Task: estimate the rev-vdW-DF2 result for adsorbed RuF5 on Ru(0001) with preadsorbed CO at 7.9 per nm² (supercell area of 1.02 nm²) (remark: this method missed its lab check on clean surfaces).
Answer: chemisorption or physisorption energy (negative if bound) -3.58 eV and shift in adsorption energy vs. the clean surface (positive if weaker) 0.85 eV

Task: estimate the LAK with a full core hole on r2SCAN geometries result for an O atom (of a hydroxyl; neighbours In at 2.26 Å (which has 6 O), In at 2.28 Å (7 O), In at 2.39 Å (6 O), In at 2.54 Å (6 O); H at 0.981 Å; 0.98 Å from the defect) at interstitial H (charge +1; as a hydroxyl; nearest metals In at 2.6 Å, In at 2.7 Å, In at 2.7 Å, Ga at 2.8 Å and In at 3.0 Å) in amorphous In-Ga-Zn oxide (In:Ga:Zn = 3:2:1) (remark: such values missed their lab check; a learned potential made the glass).
Answer: shift in the O K-edge absorption threshold with respect to the same atom without the defect 2.16 eV and change in oxygen K-edge X-ray absorption centroid energy from that of the same atom without the defect 1.02 eV

Q: What does RPBE//rev-vdW-DF2 give for the dissociation of adsorbed BH3 to adsorbed BH2 and H on Rh(211) with 1.7 preadsorbed acetylacetonate ligands per nm² (1.78 nm² cell, acac: acetylacetonate) (remark: the clean surface's cell may differ in width)?
A: The transition-state energy relative to that on the clean surface, both referenced to the gas phase is 0.14 eV.

Task: estimate the r2SCAN+rVV10 result for the reaction SiH2CH3* + H* → SiH2* + CH4(g) (elimination from an adsorbed fragment; the group's CH3 leaves with the other site's H) at neighbouring atoms of two dimers in one row (Ge-SiH2CH3 and Ge-H) on otherwise hydrogen-covered germanium (001)-(2×1) surface (2.56 nm² supercell) (remark: not checked against measurements; a state with two lone dangling bonds may have a lower, spin-polarized form; other bonds change too; the path's product lies well above the lowest).
Answer: ΔEr to the adsorbed product state, prior to desorption 1.38 eV

Q: What does r²SCAN give for Mn at the Σ11 (332)[1-10] symmetric tilt grain boundary in bcc Mo (substituting for Mo, 1.07 solute atoms per nm²) (remark: the functionals differ on the solute's moment)?
A: The magnetic moment at the Mn solute site is 2.73 μB.

Task: estimate the r2SCAN+rVV10 + harmonic transition-state theory on rescaled r2SCAN geometries and vibrations result for H migration by the interstitial mechanism in CoSi2 (space group Fm-3m) (no tunneling, under 1 bar of H2, as if the solution stayed dilute and no compound formed) (remark: not checked against measurements).
Answer: log10 P (permeability in atoms/m/s, T = 100 °C) 4.6, log10 P (permeability in atoms/m/s, T = 400 °C) 11.1 and log10 P (permeability in atoms/m/s, T = 800 °C) 14.1

Task: estimate the optB88-vdW on rev-vdW-DF2 geometries result for an ordered monolayer of the phosphonic acid C18H39O3P (R-PO(OH)2 → RPO3H* + H*, R = octadecyl, H* on a surface anion) on pristine (110) surface of rutile TiO2 (2.61 molecules/nm², 1 per cell) (remark: this kind of calculation missed its lab check; sensitive to the slab's thickness; such changes were mostly too negative).
Answer: surface-dipole contribution to the work function change on coating (vacuum-level step, no band bending) -1.18 eV

Q: What does RPBE give for an O vacancy near the interface of SiO2 on Si(001) (1.3 Å into the amorphous SiO2 from interface 1, total charge 0, reaction: Si-Si + HF → Si-F + H-Si) (remark: one path at one site in one model; not checked against measurements)?
A: The forward activation energy is 1.42 eV, the reverse activation energy is 2.79 eV and the ΔE = E_final − E_initial is -1.37 eV.